| compound | space group | system | method | computed bandgap energy [eV] |
|---|---|---|---|---|
| Ti3Rh | Pm-3m, No. 221 | - | LDA | 0.00 |
| AgNCO | P2_1/m, No. 11 | - | mBJ | 4.02 |
| Pb3ZnSeTe3 | Pm, No. 6 | - | WC | 0.26 |
| Ni2CuAl3 | P2/m, No. 10 | - | LDA | 0.00 |
| TaAgAl2 | P4/mmm, No. 123 | - | HISS+SOC | 0.00 |
| Mo2NiGa | F-43m, No. 216 | - | HSEsol | 0.00 |
| MgGeP2O8 | C2/m, No. 12 | +2% uniaxial deformation along [001] | HSE06 | 5.54 |
| Ti2NiAl8 | P4/mmm, No. 123 | same cell size and shape as Zr2NiAl8 | HSE06 | 0.00 |